DFT results

RbK2NpO5 (Immm) by r2SCAN => splitting of the top two valence bands 0.07 eV
RbIF6 (R-3) by HSE06 => calculated bandgap 5.20 eV
YPdCu4 (F-43m) by r2SCAN => N(EF) 0.65 per eV per atom
FeSc4Br5 (P4_2/nnm) by r2SCAN+rVV10 => shortest Fe–Sc distance 2.43 Å, shortest Sc–Br distance 2.73 Å